Simulation summary

When a short-circuited metal-insulator-metal stack (metal: Ir(111), insulator: wurtzite Al0.86Sc0.14N(0001)) (8 cation planes thick, ordered alloy with zigzag chains of the rarer cation, fcc Ir strained to fit the film, abrupt single-domain model, at the interface the polarization points away from) is calculated with r2SCAN+rVV10 (remark: not checked against measurements), the areal density of contacts from the film's N to the electrode's Ir is 11.5 per nm², the shortest length of contacts from the film's N to the electrode's Ir is 2.09 Å, the mean length of contacts from the film's N to the electrode's Ir is 2.15 Å, the areal density of contacts from the film's Sc to the electrode's Ir is 6.6 per nm², the shortest length of contacts from the film's Sc to the electrode's Ir is 2.64 Å and the mean length of contacts from the film's Sc to the electrode's Ir is 3.31 Å.